Computed values

bare tetragonal SrTiO3(001), SrO-ended, ordered monolayer of the phosphonic acid C10H6F17O3P (R-PO(OH)2 → RPO3H* + H*, R = 1H,1H,2H,2H-perfluorodecyl, H* on a surface anion), 1.65 molecules per square nanometre, with 1 in the computational cell | rev-vdW-DF2 (remark: protons moved, so the layer isn't quite the equation's product) | number of gauche bonds in the tails: 1 per cell | mean number of bonds to the surface: 5 per molecule | mean bond length from the molecule's O to the surface's Sr: 2.58 Å